compound, symmetry, system, functional, formation energy [eV]
NaHCN2, Pbcm, "neutral N vacancy (3-fold site), 40-atom cell, from the pure elements", HSE06, 2.83